With DFT (PBEsol), we obtain for AlIr2Sc (space group P4/mmm, tetragonal) a density of states within about 0.4 eV of the Fermi energy of 0.186 states/eV per atom, an isotropic shear modulus μ (Hill approximation) of 99.30 GPa, a VRH-averaged elastic modulus E of 257.7 GPa, a frequency of the highest optical mode at Γ in the computed cell of 345.4 1/cm, an isotropic Poisson ratio (VRH) of 0.298 and a v_L (polycrystal) of 5.178 km/s.

Calculations on SiTa (space group P-6m2, hexagonal) with r2SCAN meta-GGA yield an ab-plane ρ × λ of 10.65 10⁻¹⁶ Ω m² and a ρλ product along [001] of 12.82 10⁻¹⁶ Ω m².

With DFT (PBEsol), we obtain for Ge2MoTi3 (space group P-3m1, trigonal) a room-temperature resistivity of 66.9 uOhm cm.

Calculations on Mg3N6NbTa2 (space group C2/m, monoclinic) with rev-vdW-DF2 (remark: doubtful: it includes the strain energy of another functional's geometry) yield a formation enthalpy of -1.25 eV atom⁻¹.

Calculations on GeTi2 (space group P63/mmc, hexagonal) with DFT (PBEsol) yield an average volume per atom of 15.2 Å³ per atom.

With MS1, we obtain for MoPt2Ta (space group Pmmm, orthorhombic) (remark: doubtful: it includes the strain energy of another functional's geometry) a formation enthalpy of -0.56 eV atom⁻¹.

With rVV10, we obtain for BiSc3SeTe5 (space group Cm, monoclinic) (+2% biaxial strain in the (100) plane) an energy relative to the unstrained structure of 5.867 meV atom⁻¹ and an average of the two in-plane principal stresses (tension taken as positive) of 1.476 GPa.

With HSE12s, we obtain for F4N2Ta (space group P-1, triclinic) (-1.5% uniaxial strain along [001]) a density of states within about 0.2 eV of the Fermi energy of 0.680 states/eV per atom.